Simulation summary

crystal & space group & case & functional & remark & peak τ-scaled power factor σS²/τ at 300 K [×10¹⁰ W/(m K² s)] & peak τ-scaled power factor σS²/τ at 600 K [×10¹⁰ W/(m K² s)] & peak τ-scaled power factor σS²/τ at 900 K [×10¹⁰ W/(m K² s)] \\
\hline
CaCl₂·2H₂O & Pbcn & electrons & HSE06 + SOC & - & 2.8 & 7.8 & 14 \\
Ca6ZrO8 & Fm-3m & holes & r2SCAN + SOC & The holes are so heavy that they may hop rather than move in bands, which the calculation assumes & 24 & 32 & 36 \\
HfGeO₄ & I4₁/amd & electrons & r2SCAN + SOC & - & 2.9 & 7.8 & 14 \\
Ga₃AsTeSe₂ & Cm & electrons & r2SCAN + SOC & The undoped crystal's own electrons and holes change the coefficient by 10 μV/K or more up to 10¹⁸ per cm³ at 600 K and up to 10¹⁸ at 900 K, and the second set's often at heavier doping and lower temperature too. Those values hang on the gap, and on giving electrons and holes the same relaxation time. r2SCAN usually makes a gap too narrow. HSE06 gives these bands a gap of 0.85 eV & 2.6 & 8.6 & 18 \\